gaseous W(CO)2⁺, quartet, cation of: dicarbonyltungsten | B2GP-PLYP-D3(BJ)//ωB97X-D3(BJ) (remark: a ground state's spin is unsure) | electronic energy of the sextet state with respect to the quartet state: 0.21 eV
the reaction CCCHCHC(C)CC* → CHCHCC* + CCCC* on Ru(10-15) | harmonic transition-state theory on RPBE//rev-vdW-DF2 | log10(k_f/s⁻¹) at 200 °C: -1.4 | log10(k_f/s⁻¹) at 300 °C: 1.2 | log10(k_f/s⁻¹) at 400 °C: 3.1 | log10 of the reverse reaction rate per site in s⁻¹ at unit coverages and 300 °C: 1.5
gas-phase dissociative ionization e⁻ + BMe(OH)2 → B(OH)2⁺ + CH3 + 2 e⁻ | ωB97M-V//ωB97X-D3(BJ) (remark: not checked against measurements) | thermodynamic energy threshold E_thr at 0 K: 11.20 eV
the gas-phase oxidative addition Co(CO)2(NO) + HI → CoHI(CO)2(NO) | ωB97M-V//ωB97X-D3(BJ) (remark: this method missed its lab check on transition metals' reaction enthalpies; spin-contaminated; the path may end in a higher isomer of the product) | enthalpy of reaction at 298 K: -60.5 kJ mol⁻¹ | Gibbs free energy of reaction at 100 °C and 1 bar: -2.1 kJ mol⁻¹ | Gibbs free energy of reaction at 200 °C and 1 bar: 14.1 kJ mol⁻¹ | Gibbs free energy of reaction at 300 °C and 1 bar: 30.3 kJ mol⁻¹ | Gibbs free energy of reaction at 400 °C and 1 bar: 46.5 kJ mol⁻¹
Cl substituting for Si at the tetragonal MoSi2(110)/Ta-terminated WC-type TaN(0001) coincidence interface, solute coverage 1 atom per 0.71 nm², 4:9 coincidence cell, 0.1° rotation, TaN strained 2.8% and 2.5% | RPBE (remark: the same calculation in r2SCAN missed its lab check; an idealized interface, with no sites tried inside the TaN; the conductor would break within itself first) | change in ideal work of separation per segregant atom, Rice-Wang thermodynamic model, segregant on the MoSi2 fracture surface (negative if embrittling): -3.58 eV
HfSiO4 [I41/amd, tetragonal], interstitial H atom (H(i)), charge -1, atom: O with 1 Si at 1.72 Å and 2 Hf at 2.12 to 2.25 Å, 3.3 Å from the defect | r2SCAN ΔSCF (remark: such values missed their lab check) | ΔE_B(O 1s) relative to the perfect crystal: -0.95 eV | initial-state contribution to the O 1s core-level shift relative to the perfect crystal: -0.74 eV | ΔE_B(O 1s) due to final-state effects (vs. the pristine host): -0.21 eV
amorphous InGaZnO4, Ga atom (bonded to 4 O; 2.93 Å from the defect) at interstitial H (charge -1; as a hydroxyl; nearest metals Ga at 2.4 Å, Ga at 2.5 Å, Ga at 2.7 Å, In at 2.8 Å and Ga at 2.9 Å) | HSE06 on r2SCAN geometries (remark: such values missed their lab check; a learned potential made the glass; it may ionize in a larger cell; metals trap two of the electrons, and in HSE06 such forms are almost never as stable as charge +1) | ⁷¹Ga quadrupolar coupling constant C_Q: 14.6 MHz
WOF3* → WOF2* + F* on the Si-terminated tetragonal WSi2(112) surface | rev-vdW-DF2 (remark: this method puts whole depositions too far uphill) | Δ_rE for separately adsorbed species: -0.48 eV
gaseous SbH2I⁻, doublet, anion of: dihydridoiodoantimony | ωB97X-D3(BJ) | Sb Hirshfeld charge: -0.17 e | q_Hirshfeld per H atom: -0.09 e | I Hirshfeld charge: -0.66 e | unpaired spin population on antimony from Hirshfeld analysis: 0.72 | spin population (Hirshfeld) of each hydrogen atom: 0.01 | unpaired spin population on iodine from Hirshfeld analysis: 0.24
AlMe2Cl adsorbed on fluorinated β-Ga2O3(010), with 2.9 terminal F and 8.7 bridging F per nm², coverage 0.73 per nm², intact | r2SCAN+rVV10 (remark: the surface is metastable, as it has a lower form; at best metastable, as a reacted form is lower in r2SCAN+rVV10) | shortest Cl-Ga bond length between adsorbate and surface: 2.45 Å | shortest C-Ga bond length between adsorbate and surface: 2.15 Å | shortest Al-F bond length between adsorbate and surface: 1.72 Å | maximum change in Al–C bond length upon adsorption: 0.142 Å | maximum change in Al–Cl bond length upon adsorption: 0.105 Å | maximum change in C–H bond length upon adsorption: 0.010 Å
beta-Si3N4, Na dopant on a Si site (Na(Si)), defects of charge -3 at 1 × 10²⁰ cm⁻³, no scattering by free electrons or holes | HSE06 (partly with r2SCAN force constants) + T-matrix and Boltzmann transport (remark: the same calculation in r2SCAN missed its lab check on dopants that give free carriers; the defect's scattering is probably a little low; this method makes the pure crystal's conductivity far too high) | avg. phonon-defect scattering rate (ΔIFC only, f = 2 THz): 4.3 ns⁻¹ | avg. phonon-defect scattering rate (ΔIFC only, f = 3 THz): 85 ns⁻¹ | avg. phonon-defect scattering rate (ΔIFC only, f = 4 THz): 230 ns⁻¹ | avg. phonon-defect scattering rate (ΔIFC only, f = 6 THz): 290 ns⁻¹ | avg. phonon-defect scattering rate (ΔIFC only, f = 8 THz): 220 ns⁻¹ | avg. phonon-defect scattering rate (ΔIFC only, f = 12 THz): 180 ns⁻¹
reaction iPr-amd* → CH3CH(CH3)NC(CH2)NCH(CH3)CH3* + H* on Ni/Si-terminated NiSi(111), iPr-amd: N,N'-diisopropylacetamidinate | RPBE//rev-vdW-DF2 (remark: not checked against measurements) | Δ_rE for separately adsorbed species: 0.14 eV